DFT results

Crystal, Symmetry, Theory, Result
GaAl3PSb3, R3m, DFT-PBEsol, density of states within about 0.2 eV of the Fermi level 0.043 states/eV per atom; shear modulus (Hill average) 30.06 GPa; Young's modulus (Hill average) 76.73 GPa; elastic constant C11 98.83 GPa; elastic constant C12 36.50 GPa; elastic constant C13 32.10 GPa
Au2HfSr, "P4/mmm, No. 123", optB86b-vdW, density of states within about 0.2 eV of the Fermi level 0.778 states/eV per atom
Sc3As2, R-3m, r²SCAN+rVV10, density of states within about 0.2 eV of the Fermi level 0.793 states/eV per atom
IrTi2Si3, "P4/mmm, No. 123", MS2, density of states within about 0.2 eV of the Fermi level 0.492 states/eV per atom